First-principles data

When LiGdSe2 in I41/amd, No. 141 is calculated with r²SCAN, the electron effective mass is 0.75 m_0. We ran r²SCAN on Ca8LaPd6 in R-3 and found that its absolute value of the nuclear quadrupole coupling constant of palladium is 112 MHz and its position of the highest-frequency peak in the palladium NQR spectrum is 32.2 MHz. When inverse perovskite LiSrH3 in Pm-3m is calculated with r2SCAN+SOC, the VB spin splitting is 0.00 meV, the spin-splitting coefficient αVB is 0.00 eV Å, the spin-splitting energy ΔE (CB) is 0.00 meV and the CB spin-splitting coefficient α is 0.00 eV Å. When YNi4As in Cmmm is calculated with r²SCAN, the spectral extent of optical hyperbolicity is 0.00 eV and the mean imaginary part of the interband dielectric function from 800 to 2500 nm is 44. When CsCdP in P4/nmm is calculated with r2SCAN+rVV10, the n-type DOS effective mass is 0.37 m_0, the conduction-band effective DOS at room temperature is 5.5e+18 cm⁻³, the energy separation to the next conduction band is 0.64 eV, the valence-band hole effective mass is 0.56 m_0, the density of states effective mass of holes is 1.8 m_0 and the VB effective density of states at room temperature is 5.8e+19 cm⁻³. When CrFe5Ir6 in Immm is calculated with r²SCAN, the magnetic moment is 0.00 μB/atom. When SrPd3Si2 in P6/mmm is calculated with r²SCAN, the free-carrier plasma frequency is 4.99 eV, the root-mean-square Fermi velocity is 5.77 ×10⁵ m/s, the figure of merit ρ0λ is 13.0 ×10⁻¹⁶ Ω m², the lowest Drude plasma frequency is 3.88 eV, the maximum plasma frequency is 6.67 eV and the product of resistivity and electron mean free path along the most favourable axis is 8.18 ×10⁻¹⁶ Ω m². When BaGd2NiO5 in Immm is calculated with r2SCAN+U, the electron effective mass is 0.86 m_0. We ran r2SCAN+U+rVV10 on Rb5CrCl8 in Cmmm and found that its shortest Cr–Cl bond length is 2.37 Å and its shortest Rb–Cl bond length is 3.20 Å. When C8H9NOS in P-1, No. 2 is calculated with r2SCAN+rVV10, the elastic modulus c24 is 0.8 GPa, the elastic modulus c25 is -0.2 GPa, the elastic modulus c26 is 1.9 GPa, the elastic modulus c34 is 8.0 GPa, the elastic modulus c35 is 2.0 GPa and the elastic modulus c36 is 1.3 GPa. We ran r²SCAN on spinel zinc rhodate and found that its VB1–VB2 splitting is 0.00 eV. When La3Mg3In8 in Immm, No. 71 is calculated with r²SCAN, the volume-specific absorption cross-section σ_abs/V of a small sphere in H₂O (400–700 nm) is 12 μm²/μm³ and the volume-specific absorption cross-section σ_abs/V of a small sphere in H₂O (700–1350 nm) is 4.2 μm²/μm³. When monoclinic erbium ultraphosphate is calculated with r2SCAN shifted to the HSE06 gap, the refractive index at 589 nm normal to the bc plane is 1.59, the nb(589 nm) is 1.61 and the refractive index for 589 nm light polarised parallel to the c-axis is 1.62. We ran r²SCAN on SrCa12Ag6 in Im-3, No. 204 and found that its Ag-site field-gradient asymmetry parameter is 0.08. When Ag2CdSiTe3S in Cm, No. 8 is calculated with r2SCAN+rVV10, the bulk/shear modulus ratio is 3.29, the longitudinal wave velocity is 3.43 km/s, the transverse speed of sound is 1.59 km/s, the vm is 1.80 km/s, the TD is 175 K and the minimum lattice thermal conductivity is 0.40 W/mK. We ran r2SCAN+rVV10 on Ba3CeMnS6 in R-3c, No. 167 and found that its ⟨V_Bader⟩(Ba) is 26.1 Å³, its ⟨V_Bader⟩(Ce) is 19.7 Å³, its ⟨V_Bader⟩(Mn) is 11.1 Å³ and its ⟨V_Bader⟩(S) is 29.5 Å³. When KMnVTe3 in P21/m is calculated with r2SCAN+rVV10, the Te 5s orbital occupancy per atom is 1.8, the Te 5s-band center vs. VBM (occupied states) is -11.10 eV, the Te 5p orbital occupancy per atom is 4.8 and the Te 5p-band center vs. VBM (occupied states) is -2.66 eV. When ScPd4Au in Cmmm is calculated with r²SCAN, the optical reflectivity R at 450 nm is 57 %, the optical reflectivity R at 550 nm is 57 %, the optical reflectivity R at 633 nm is 54 % and the optical reflectivity R at 650 nm is 53 %. We ran r²SCAN on Li2LaInO4 in I-42m, No. 121 and found that its energy above the convex hull is 49 meV per atom, its crystal binding energy relative to isolated atoms is 5.05 eV/atom and its mass density is 5.50 g/cm^3. When V5Ru6Pt in Immm, No. 71 is calculated with r²SCAN (remark: metallic, and in good metals electrons carry most of the heat), the bulk/shear modulus ratio is 2.80, the longitudinal wave velocity is 6.14 km/s, the transverse speed of sound is 3.02 km/s, the vm is 3.39 km/s, the TD is 423 K and the minimum lattice thermal conductivity is 1.2 W/mK. We ran r2SCAN+rVV10 on Al2Se5 in I4/m, No. 87 and found that its shortest Al–Se bond length is 2.41 Å and its NN Se–Se separation is 2.67 Å. When LaTc2C2 in Fddd, No. 70 is calculated with r²SCAN, the formation enthalpy is -0.23 eV/atom. We ran r²SCAN on Y2Zn3Ga4Al in P-4m2, No. 115 and found that its average QTAIM charge of Y is 1.64 e, its average QTAIM charge of Zn is -0.39 e, its average QTAIM charge of Ga is -0.84 e and its average QTAIM charge of Al is 1.27 e. When TiV5(PO4)6 in P1, No. 1 is calculated with r2SCAN+U, the shortest P–O bond length is 1.50 Å, the shortest Ti–O bond length is 1.87 Å and the shortest V–O bond length is 1.91 Å. We ran r²SCAN on Mg6Pd5In in Immm, No. 71 and found that its bulk modulus B0 is 92 GPa. We ran r²SCAN on ordered Ta0.5Nb0.5Co in P21/m, No. 11 and found that its density of states at the Fermi level with spin-orbit coupling is 0.41 per eV per atom and its cohesive energy per atom with spin-orbit coupling (SOC) is 5.89 eV/atom. When V2CrRh in P4/mmm, No. 123 is calculated with r²SCAN, the spontaneous magnetization is 0.24 T and the spin polarisation at the Fermi level is 79 %. When CuScOTe in P4/nmm, No. 129 is calculated with r2SCAN+SOC, the VB spin splitting is 0.00 meV, the spin-splitting coefficient αVB is 0.00 eV Å, the spin-splitting energy ΔE (CB) is 0.00 meV and the CB spin-splitting coefficient α is 0.00 eV Å. When Mg3InBi in P-1, No. 2 is calculated with r2SCAN+rVV10, the volume is 24.1 Å³ per atom. We ran r²SCAN on HoMn6Sn6 in P6/mmm, No. 191 and found that its highest spin magnetic moment μ_spin in any atom-centred sphere with 4f moments left out is 3.64 Bohr magnetons and its energy of the most stable non-altermagnetic spin configuration with respect to the most stable altermagnetic one is -82 meV per magnetic atom. When Ca2InSbO6 in C2/m, No. 12 is calculated with r²SCAN, the elastic modulus c11 is 262 GPa, the elastic modulus c12 is 84.3 GPa, the elastic modulus c13 is 124 GPa, the elastic modulus c22 is 265 GPa, the elastic modulus c23 is 112 GPa and the elastic modulus c33 is 274 GPa. We ran r²SCAN on Mg11Pt4In9 in Cmmm, No. 65 and found that its ⟨V_Bader⟩(Mg) is 6.7 Å³, its ⟨V_Bader⟩(Pt) is 31.7 Å³ and its ⟨V_Bader⟩(In) is 32.3 Å³.